With PBEsol, we obtain for tetragonal MgPb4S3Se2 [I4mm, no. 107] a formation energy from the elements of -0.66 eV/atom. Calculations on monoclinic S6TaTi2 [C2/m, no. 12] with HSE06 (remark: doubtful: it includes the strain energy of another functional's geometry) yield a formation energy from the elements of -1.35 eV/atom. With r2SCAN, we obtain for tetragonal LaRu2Si2Sr [P4mm, no. 99] a formation energy from the elements of -0.74 eV/atom. With MS-PBEl, we obtain for PtNi2Ge [I-4m2] a formation energy from the elements of -0.30 eV/atom. With RPA@r2SCAN, we obtain for orthorhombic Cu3Ti [Pmmn, no. 59] (remark: doubtful: it includes the strain energy of another functional's geometry) a formation energy from the elements of -0.07 eV/atom. Calculations on tetragonal C2GeSnTa2 [I-4m2, no. 119] with HSE06 yield a formation energy from the elements of 0.72 eV/atom. Calculations on tetragonal CoNiZr4 [I422, no. 97] with HSE06 yield a formation energy from the elements of -0.15 eV/atom. Calculations on monoclinic LaSi8Zr7 [Cm, no. 8] with PET-OMAD-S (machine-learned potential) yield a formation energy from the elements of -0.91 eV/atom. With r2SCAN, we obtain for Pd9InSn2 [P4/mmm] a formation energy from the elements of -0.49 eV/atom. With PBEsol, we obtain for Ca3PbH2 [Cmcm] a formation energy from the elements of -0.64 eV/atom. With HSE06, we obtain for orthorhombic BiSbSiZn [I212121, no. 24] a formation energy from the elements of 0.07 eV/atom. Calculations on ScSnO [P4/nmm] with PBEsol yield a formation energy from the elements of -2.14 eV/atom. With PBEsol, we obtain for cubic As4Co3IrTi4 [P-43m, no. 215] a formation energy from the elements of -0.86 eV/atom. With r2SCAN+SOC, we obtain for orthorhombic Cd2PtY [Cmcm, no. 63] a formation energy from the elements of -0.70 eV/atom. Calculations on trigonal Cs2I6LiMn [P-3m1, no. 164] with BEEF-vdW yield a formation energy from the elements of -1.26 eV/atom. Calculations on tetragonal CuNiTi4 [P4/mmm, no. 123] with MACE-MPA-0 (machine-learned potential) yield a formation energy from the elements of -0.22 eV/atom. Calculations on C6H8Cl2N2Ni [P2/c] with rMS-RPBEl (remark: doubtful: it includes the strain energy of another functional's geometry) yield a formation energy from the elements of -0.16 eV/atom. Calculations on hexagonal Bi2FeZr6 [P-62m, no. 189] with MACE-MPA-0 (machine-learned potential) yield a formation energy from the elements of -0.33 eV/atom. With rVV10, we obtain for C8H14O6Te2 [P-1] a formation energy from the elements of -0.47 eV/atom. Calculations on UPd2Sn3 [P6/mmm] with r2SCAN (remark: not the ground state) yield a formation energy from the elements of -0.25 eV/atom. With rVV10, we obtain for orthorhombic CHN [Imm2] (remark: doubtful: it relaxed to a cell whose proportions differ from the given one's by over 8%) a formation energy from the elements of 0.21 eV/atom. With SevenNet-0 (machine-learned potential), we obtain for cubic BaHfNaNbO6 [F-43m, no. 216] a formation energy from the elements of -2.92 eV/atom. Calculations on trigonal NZr6 [P-31m, no. 162] with PBEsol yield a formation energy from the elements of -0.58 eV/atom. Calculations on tetragonal MnNiZr6 [I4/mmm, no. 139] with MACE-MPA-0 (machine-learned potential) yield a formation energy from the elements of -0.11 eV/atom.